Computed values

When the reaction Si-O + HBr → Si-Br + H-O of one molecule with one Si-O bond in fluorinated silicate glass (SiOF) containing 7 at.% F (Si36F8O68 cell) (lowest found in a search over such bonds) is calculated with r²SCAN+rVV10 (remark: barely checked against measurements; the glass is a bond-switching model; probably about 0.2 eV too low, to judge by coupled cluster on molecules), the transition-state energy (relative to the free gas and the empty glass) is 0.95 eV.

When the reaction W(CO)6 → W(CO)5* + CO (neutral ligand's displacement) on hydroxylated monoclinic HfO2(-111) with 2.3 terminal and 2.3 bridging OH/nm² (1.31 nm² cell) is calculated with RPBE//r²SCAN+rVV10 (remark: not checked against measurements; the barrier may be largely the molecule's release from another site), the transition-state energy (relative to the separated reactants) is 2.15 eV and the reverse barrier (from the adsorbed products) is 0.23 eV.

We ran PBE0-D3(BJ) on r²SCAN+rVV10 geometries on the reaction Si-O + HBr → Si-Br + H-O of one molecule with one Si-O bond in a-SiO_x with x = 1.75 (simulation cell: Si40O70) (at one 1.63 Å bond picked as typical, with the attacked Si bonded to 4 O, and the leaving O to 2 Si at an angle of 137° to the bond) (remark: barely checked against measurements; the glass is a bond-switching model; probably about 0.2 eV too low, to judge by coupled cluster on molecules) and found that its transition-state energy (relative to the free gas and the empty glass) is 1.54 eV and its activation barrier (from the molecule's lowest state beside the bond) is 1.70 eV.

We ran r²SCAN+rVV10 on the reaction Na-O + H2 → Na-H + H-O of one molecule with one Na-O bond in amorphous Na2Si2O5 (at one 2.24 Å bond picked as typical, with the attacked Na bonded to 5 O, and the leaving O to 1 Si and 3 Na at angles of 86°, 116° and 120° to the bond) (remark: barely checked against measurements; a learned potential made the glass; other bonds change too; probably about 0.2 eV too low, to judge by coupled cluster on molecules; the search is unsure in glasses with a metal; the attacked bond doesn't fully break; includes a lasting rearrangement of the glass) and found that its transition-state energy (relative to the free gas and the empty glass) is 1.56 eV.

When the reaction Si-H + H2S → Si-SH + H2 of one molecule with one Si-H bond in amorphous SiC:H dielectric whose H atomic fraction is 42% (represented by Si40C44H60) (at one 1.48 Å bond picked as typical, with the attacked Si bonded to 1 H, 1 C and 2 Si, and the leaving H to 1 Si) is calculated with PBE0-D3(BJ) on r²SCAN+rVV10 geometries (remark: barely checked against measurements; the glass is a bond-switching model; probably about 0.2 eV too low, to judge by coupled cluster on molecules), the transition-state energy (relative to the free gas and the empty glass) is 2.44 eV and the activation barrier (from the molecule's lowest state beside the bond) is 2.54 eV.

We ran RPBE//r²SCAN+rVV10 on the etch step (*O)SiF3 + HCl(g) + NH3(g) → *OH + NH3(g) + SiClF3(g) (HCl breaking the last Si-O back bond, with NH3 as the proton's relay; once the site has reacted with 2 HF) on amorphous SiO2 with 4.1 OH per nm² (at the Si that starts bonded to F at 1.56, F at 1.57, F at 1.57 and O at 1.60 Å, whose 1.60 Å bond breaks, 1.45 nm² cell) (remark: r2SCAN+rVV10 missed its lab check on barriers; a barrierless path may exist; a higher saddle may lie on the way; one patch of a glass that a learned potential made; one site of one small amorphous model; the saddle covers only a later part of the step; the surface is metastable, as it has a lower form) and found that its transition-state energy (relative to the separated reactants) is 0.30 eV.

When the etch step (*Si)SiI3 + I(g) → *Si• + SiI4(g) (I• breaking the last Si-Si back bond; once the site has reacted with 2 HI) on Si(111) with a full layer of H, one on each top Si atom (1.15 nm² cell) is calculated with HSE06-D3(BJ)//r²SCAN+rVV10 (remark: this method missed its lab check on barriers; its electronic state is in doubt; other bonds change too; semilocal DFT tends to lower or remove radicals' barriers; the path was followed in a higher electronic state; without the halogen atom's spin-orbit coupling), the transition-state energy (relative to the separated reactants) is 0.63 eV.

We ran ωB97M-V//r²SCAN+rVV10 on the reaction PH2C(CH3)3(g) → PHC(CH3)3* + H* (dissociative adsorption) at the two atoms of one dimer (bare As and bare As) on clean GaAs(001)-β2(2×4) (the dimer is a top one, 2.55 nm² cell) (remark: r2SCAN+rVV10 missed its lab check on barriers) and found that its transition-state energy (relative to the separated reactants) is 0.66 eV and its reverse barrier (from an intermediate) is 1.26 eV.

We ran PBE0-D3(BJ) on r²SCAN+rVV10 geometries on the reaction Ga-O + NH3 → Ga-NH2 + H-O of one molecule with one Ga-O bond in amorphous-phase InGaZnO4 (at one 1.84 Å bond picked as typical, with the attacked Ga bonded to 4 O, and the leaving O to 2 Ga and 1 Zn at angles of 118° and 122° to the bond) (remark: barely checked against measurements; a learned potential made the glass; other bonds change too; probably about 0.2 eV too low, to judge by coupled cluster on molecules; the search is unsure in glasses with a metal; the attacked bond doesn't fully break) and found that its transition-state energy (relative to the free gas and the empty glass) is 2.21 eV.

When the reaction Si-C + HCl → Si-Cl + H-C of one molecule with one Si-C bond in hydrogenated amorphous silicon carbonitride (SiCN:H) with 21% H (modelled as Si46N32C26H28) (at one 1.94 Å bond picked for a low transition state, with the attacked Si bonded to 2 N and 2 C, and the leaving C to 4 Si at angles of 85°, 91° and 134° to the bond) is calculated with r²SCAN on r²SCAN+rVV10 geometries (remark: barely checked against measurements; the glass is a bond-switching model; this glass's gap and easiest reactions may be those of defects; probably about 0.2 eV too low, to judge by coupled cluster on molecules; the highest of 2 saddles; a higher saddle may lie on the way), the transition-state energy (relative to the free gas and the empty glass) is 1.08 eV and the activation barrier (from the molecule's lowest state beside the bond) is 1.38 eV.

We ran rev-vdW-DF2 on r²SCAN+rVV10 geometries on the reaction Ge-O + NH3 → Ge-NH2 + H-O of one molecule with one Ge-O bond in amorphous-phase GeO2 (at one 1.77 Å bond picked as typical, with the attacked Ge bonded to 4 O, and the leaving O to 2 Ge at an angle of 113° to the bond) (remark: barely checked against measurements; a learned potential made the glass; other bonds change too; probably about 0.2 eV too low, to judge by coupled cluster on molecules; the attacked bond doesn't fully break) and found that its transition-state energy (relative to the free gas and the empty glass) is 0.97 eV.

We ran r²SCAN+rVV10 on the reaction As-Se + NH3 → As-NH2 + H-Se of one molecule with one As-Se bond in amorphous-phase As2Se3 (at one 2.43 Å bond picked for a low transition state and for a low product, with the attacked As bonded to 3 Se, and the leaving Se to 2 As at an angle of 91° to the bond) (remark: barely checked against measurements; a learned potential made the glass; probably about 0.2 eV too low, to judge by coupled cluster on molecules) and found that its transition-state energy (relative to the free gas and the empty glass) is 0.76 eV and its activation barrier (from the molecule's lowest state beside the bond) is 1.02 eV.

When the reaction Se-Se + HCl → Se-Cl + H-Se of one molecule with one Se-Se bond in amorphous-phase GeSe2 (lowest found in a search over such bonds) is calculated with r²SCAN+rVV10 (remark: barely checked against measurements; a learned potential made the glass; probably about 0.2 eV too low, to judge by coupled cluster on molecules; the attacked bond doesn't fully break), the transition-state energy (relative to the free gas and the empty glass) is 0.97 eV.

We ran PBE0-D3(BJ) on r²SCAN+rVV10 geometries on the reaction S-S + CH3OH → S-OCH3 + H-S of one molecule with one S-S bond in amorphous-phase GeS2 (at one 2.06 Å bond picked as typical, with the attacked S bonded to 1 S and 1 Ge, and the leaving S to 2 S at an angle of 107° to the bond) (remark: barely checked against measurements; a learned potential made the glass; probably about 0.2 eV too low, to judge by coupled cluster on molecules) and found that its transition-state energy (relative to the free gas and the empty glass) is 3.19 eV and its activation barrier (from the molecule's lowest state beside the bond) is 3.69 eV.

We ran HSE06-D3(BJ)//r²SCAN+rVV10 on the etch step (*Ge)(*Si)GeCl2 + Cl(g) → (*Ge)GeCl3 + *Si• (Cl• breaking the Ge-Si back bond, from the Ge side; once the site has reacted with 1 Cl2) on Si0.5Ge0.5(100)-(2×1), with one Cl on each dimer atom (at a site where one Ge atom starts bonded to Cl at 2.18, Cl at 2.27, Si at 2.44, Ge at 2.53 Å, 1.22 nm² cell) (remark: this method missed its lab check on barriers; includes the strain of a crowded layer; one random arrangement of the alloy; semilocal DFT tends to lower or remove radicals' barriers; the path was followed in a higher electronic state; the saddle may be that of another motion; without the halogen atom's spin-orbit coupling) and found that its transition-state energy (relative to the separated reactants) is -0.01 eV.

We ran rev-vdW-DF2 on r²SCAN+rVV10 geometries on the reaction Si-O + HCl → Si-Cl + H-O of one molecule with one Si-O bond in amorphous-phase Al2SiO5 (at one 1.57 Å bond picked for a low transition state, with the attacked Si bonded to 4 O, and the leaving O to 1 Si and 1 Al at an angle of 134° to the bond) (remark: barely checked against measurements; a learned potential made the glass; probably about 0.2 eV too low, to judge by coupled cluster on molecules; the search is unsure in glasses with a metal; the attacked bond doesn't fully break; includes a lasting rearrangement of the glass) and found that its transition-state energy (relative to the free gas and the empty glass) is 1.07 eV.

When the reaction Si-N + HCl → Si-Cl + H-N of one molecule with one Si-N bond in amorphous Si4O5N2 (at one 1.73 Å bond picked as typical, with the attacked Si bonded to 2 O and 2 N, and the leaving N to 3 Si at angles of 123° and 125° to the bond) is calculated with PBE0-D3(BJ) on r²SCAN+rVV10 geometries (remark: barely checked against measurements; a learned potential made the glass; probably about 0.2 eV too low, to judge by coupled cluster on molecules; the attacked bond doesn't fully break; a higher saddle may lie on the way), the transition-state energy (relative to the free gas and the empty glass) is 1.15 eV and the activation barrier (from the molecule's lowest state beside the bond) is 0.76 eV.

When the reaction Hf-N + H2 → Hf-H + H-N of one molecule with one Hf-N bond in amorphous-phase Hf2Si2O5N2 (at one 2.22 Å bond picked as typical, with the attacked Hf bonded to 3 O and 4 N, and the leaving N to 4 Hf at angles of 94°, 112° and 113° to the bond) is calculated with rev-vdW-DF2 on r²SCAN+rVV10 geometries (remark: barely checked against measurements; a learned potential made the glass; other bonds change too; probably about 0.2 eV too low, to judge by coupled cluster on molecules; the search is unsure in glasses with a metal; the attacked bond doesn't fully break; includes a lasting rearrangement of the glass), the transition-state energy (relative to the free gas and the empty glass) is 1.84 eV.

When the reaction Si-O + HBr → Si-Br + H-O of one molecule with one Si-O bond in Si28B6P4O75 glass (a borophosphosilicate with Si, B and P in the atomic proportions 14:3:2) (at one 1.61 Å bond picked as typical, with the attacked Si bonded to 4 O, and the leaving O to 2 Si at an angle of 150° to the bond) is calculated with PBE0-D3(BJ) on r²SCAN+rVV10 geometries (remark: barely checked against measurements; the glass is a bond-switching model; probably about 0.2 eV too low, to judge by coupled cluster on molecules), the transition-state energy (relative to the free gas and the empty glass) is 1.71 eV and the activation barrier (from the molecule's lowest state beside the bond) is 2.08 eV.

When the reaction Si-O + HF → Si-F + H-O of one molecule with one Si-O bond in amorphous-phase La2Si2O7 (at one 1.61 Å bond picked as typical, with the attacked Si bonded to 4 O, and the leaving O to 1 Si and 3 La at angles of 94°, 96° and 145° to the bond) is calculated with r²SCAN on r²SCAN+rVV10 geometries (remark: barely checked against measurements; a learned potential made the glass; other bonds change too; probably about 0.2 eV too low, to judge by coupled cluster on molecules; the search is unsure in glasses with a metal; the attacked bond doesn't fully break), the transition-state energy (relative to the free gas and the empty glass) is 0.77 eV.

When the reaction Si-N + HBr → Si-Br + H-N of one molecule with one Si-N bond in amorphous SiOCN (hydrogen content 11 at.%, cell composition Si40O40N18C10H14) (at one 1.75 Å bond picked for a low transition state and for a low product, with the attacked Si bonded to 2 O and 2 N, and the leaving N to 3 Si at angles of 125° and 126° to the bond) is calculated with r²SCAN on r²SCAN+rVV10 geometries (remark: barely checked against measurements; the glass is a bond-switching model; probably about 0.2 eV too low, to judge by coupled cluster on molecules; the highest of 2 saddles), the transition-state energy (relative to the free gas and the empty glass) is 0.63 eV and the activation barrier (from the molecule's lowest state beside the bond) is 0.91 eV.

When the reaction Ge-Se + HCl → Ge-Cl + H-Se of one molecule with one Ge-Se bond in amorphous-phase GeSe (lowest found in a search over such bonds) is calculated with r²SCAN on r²SCAN+rVV10 geometries (remark: barely checked against measurements; a learned potential made the glass; probably about 0.2 eV too low, to judge by coupled cluster on molecules; the molecule may have easier ways to react; the attacked bond doesn't fully break), the transition-state energy (relative to the free gas and the empty glass) is 0.52 eV.

When the reaction W-O + H2S → W-SH + H-O of one molecule with one W-O bond in amorphous WO3 (mean over 3 typical bonds) is calculated with PBE0-D3(BJ) on r²SCAN+rVV10 geometries (remark: barely checked against measurements; a learned potential made the glass; its cells are open ones, with large voids; probably about 0.2 eV too low, to judge by coupled cluster on molecules; the search is unsure in glasses with a metal; at some sites the attacked bond doesn't fully break; at some sites a higher saddle may lie on the way), the transition-state energy (relative to the free gas and the empty glass) is 0.59 eV.

When the reaction Si-O + H2S → Si-SH + H-O of one molecule with one Si-O bond in amorphous SiOC (9 at.% C, no H, modeled as Si42C10O64) (at one 1.68 Å bond picked for a low transition state, with the attacked Si bonded to 3 O and 1 C, and the leaving O to 2 Si at an angle of 125° to the bond) is calculated with PBE0-D3(BJ) on r²SCAN+rVV10 geometries (remark: barely checked against measurements; the glass is a bond-switching model; probably about 0.2 eV too low, to judge by coupled cluster on molecules), the transition-state energy (relative to the free gas and the empty glass) is 0.42 eV and the activation barrier (from the molecule's lowest state beside the bond) is 0.95 eV.